crystal & space group & functional & remark & result \\
\hline
PbMo3O6(PO4)2 & P21/m & r2SCAN+U & - & E_f(V_O) at the surface 3.32 eV \\
TlZr4Te5 & P-6m2 & DFT-r2SCAN & - & shear modulus G 38 GPa; Young's modulus 95 GPa \\
CsNi25Sn5Te10 & P4/mmm & r2SCAN+rVV10 & the magnetic order is undecided & magnetization M 0.06 Bohr magnetons per atom \\
Be15PtSe16 & C2/m & r2SCANh & - & V/N 17.3 Å³ per atom \\